compound; symmetry; case; method; remark; substitutional energy [eV]
Ni3Mg2As; R-3m, #166; Zn_Ni center, on 1 of 12 sublattice sites; PET-OMat-S (machine-learned potential); -; 0.6
wurtz-stannite SnCdAg2S4; -; Pb_Ag center, on 1 of 8 sublattice sites; PBEsol; -; 0.5
Rh4SrP3; P4/mmm, #123; Se_P center (4-fold site), on 1 of 12 sublattice sites; vdW-DF3-opt1; -; 0.7
HfTiO4; Pnc2; Pd substituting for Ti, 1 in 4; LDA; doubtful: it includes the strain energy of another functional's geometry; 8.6
In3NP2; I-4m2, #119; S_P center, on 1 of 10 sublattice sites; r2SCAN; -; -0.6
ordered Sr0.5Ca0.5Si2; P-3m1, #164; Cd_Ca center, on 1 of 4 sublattice sites; LAK; doubtful; 2.2
GaCuBe2S4; I-42m, #121; Si_Ga center, on 1 of 4 sublattice sites; PBEsol; -; 2.1
AlCuRhHf; F-43m, #216; Sc_Hf center, on 1 of 8 sublattice sites; SG4; -; -0.1
TaSi2; P3212; Mg substituting for Ta, 1 in 9; r2SCAN; -; 2.8
GaCoSc2; P4/mmm, #123; Rh_Co center, on 1 of 8 sublattice sites; HSE06; doubtful; -1.2
ordered HfSn0.5Ge0.5O4; Cmm2, #35; Pb_Sn center, on 1 of 4 sublattice sites; r2SCAN; -; 2.9
cubic Zn3N2; -; As_N center (site 2 of 2), on 1 of 16 sublattice sites; r2SCAN; -; 1.0
Ga5RuSc; P4/mmm, #123; Ta_Sc center, on 1 of 4 sublattice sites; HSE06; -; 1.8
famatinite-type Cu3AsSe4; -; Ag_As center, on 1 of 4 sublattice sites; AM05; doubtful: it includes the strain energy of another functional's geometry; 0.7
AlCaSi; I41md, #109; Ga_Si center, on 1 of 10 sublattice sites; PBEsol; -; 0.1
VMgO3; Cmcm, #63; Ge_Mg center, on 1 of 8 sublattice sites; r2SCAN; -; 4.9
Ir3V; Pm-3m, #221; Sb_V center, on 1 of 8 sublattice sites; PBEsol; -; 2.2
Al5Ag4Ca2; Fmmm, #69; Zn_Al center (site 3 of 3), on 1 of 15 sublattice sites; HSE06; -; 0.0
Pt2IrBa6; R-3, #148; Ag_Ir center, on 1 of 4 sublattice sites; PBEsol; -; -0.4
ordered In0.6Ga0.4P; C2, #5; Se_P center (site 1 of 3), on 1 of 15 sublattice sites; HSE06; -; 0.9
BaRhCu2; R3m; Cs substituting for Ba, 1 in 8; PBEsol; -; 1.8
Co3MoSi4; R3, #146; Al_Si center (next to 6 Co, 1 Mo and 6 Si), on 1 of 16 sublattice sites; r²SCAN-L; doubtful: it includes the strain energy of another functional's geometry; -0.1
Zr4LaSe8; R-3m, #166; Hf_Zr center (site 2 of 2), on 1 of 16 sublattice sites; PET-OMat-S (machine-learned potential); -; 0.1
ordered In0.5Al0.5P0.75As0.25; Fmm2, #42; Sn_As center, on 1 of 4 sublattice sites; MACE-MPA-0 (machine-learned potential); -; 1.5